Simulation summary

## clean p(2×2)-reconstructed Ge(100) surface with asymmetric dimers, band of the torsion of CH3 bonded to N (mixed with the skeletal bend at Hf bonded to two Ge and three N; 4 modes per cell) at the reacting site after the step Hf(NMe2)4 → Hf(NMe2)3* + NMe2*, 1.3 nm² cell
GGA-PBEsol results
remark: another conformer than in r2SCAN+rVV10; the product may have lower forms
ω_harm (intensity-weighted mean): 301 cm-1

## HfO2 (hafnium(IV) oxide) (Pca2_1), titanium-for-hafnium substitution neighboring the hydrogen interstitial, charge -2, spin 1/2, about C1 symmetry, nucleus: Ti with 7 O at 2.08 to 2.47 Å, part of the defect and with the most spin
PBEsol on HSE06 geometries results
remark: transition-metal guests' couplings missed their lab check; much of the isotropic part may be the PAW potential's error; the electron may be partly the host's own; the orbital term is left out, and may be large
⁴⁷Ti isotropic hyperfine coupling constant: 36.2 MHz

## amorphous Si3N4 with 4.3 F and 4.3 NH per nm², etch step (*N)SiF3 + Cl(g) → *N• + SiClF3(g) (Cl• breaking the last Si-N back bond, from the Si side; once the site has reacted with 2 HF), at a site where one Si atom starts bonded to F at 1.57, F at 1.58, F at 1.58, N at 1.67 Å, 1.16 nm² cell
transition-state theory on HSE06-D3(BJ)//r2SCAN+rVV10 results
remark: this method missed its lab check on barriers; a higher saddle may lie on the way; its edge-sharing tetrahedra may be unusually reactive; one patch of a glass that a learned potential made; one site of one small amorphous model; semilocal DFT tends to lower or remove radicals' barriers; the products lie above the transition state; the surface is metastable, as it has a lower form; without the halogen atom's spin-orbit coupling
log10 of the rate per empty site in s⁻¹ for gas-phase reactant at 1 Torr crossing the barrier at 600 °C: 3.3

## F-terminated α-quartz SiO2(0001) (9.7 F/nm²), etch step (*O)SiF3 + CF4(g) → *OCF3 + SiF4(g) (CF4 breaking the last Si-O back bond; once the site has reacted with 1 HF), 1.44 nm² cell
r2SCAN+rVV10 results
remark: one edge is a state of the slab's back
slab valence band maximum (VBM) including surface states, relative to vacuum, before reaction: -9.24 eV
energy of the lowest unoccupied state of the initial slab, referenced to vacuum: -2.67 eV
highest occupied energy level of the slab relative to vacuum after the reaction step and removal of any gaseous product: -9.16 eV

## amorphous InGaZnO4 slab bearing 6.9 OH per square nanometer of surface, band of the O-H stretch of OH bonded to Ga (one mode per cell) at the reacting site before the step O-SiH3* + H2O → O-SiH2(OH)* + H2 (earlier: SiH3(NiPr2) binds at O-H and loses NiPr2 as HNiPr2), 1.2 nm² cell
GGA-PBEsol results
remark: not checked against measurements; one small patch, and a learned potential made the glass; rough, from few k-points
infrared intensity per cell, sum of the two in-plane polarizations: 41 km/mol

## the reaction H2O* → OH* + H* on Ru(0001) precovered with 9.8 CO per nm², 1.02 nm² cell
r2SCAN+rVV10//rev-vdW-DF2 results
remark: the same calculation in rev-vdW-DF2 missed its lab check on clean surfaces' barriers
activation energy from the adsorbed reactant: 1.48 eV
reverse E_a relative to isolated adsorbed products: 1.52 eV
change in apparent activation energy relative to the clean surface, both measured from the gas phase: 0.12 eV

## NbSi2(10-12) surface reaction Si2H6* → SiH3SiH2* + H* (Si-terminated slab, 13.7 at./nm² of preadsorbed Si), 1.53 nm² cell
r2SCAN+rVV10//rev-vdW-DF2 results
remark: not checked against measurements; the layer has a lower arrangement that the search missed
reaction energy at infinite separation of the adsorbed species: -1.12 eV

## amorphous 5:1:6 indium-gallium-zinc oxide, O atom (bonded to 1 Ga and 2 Zn at 1.79 to 1.97 Å), defect-free, quenched sample 6
r2SCAN with semicore states results
remark: such values missed their lab check; a learned potential made the glass
C_Q(¹⁷O): 4.33 MHz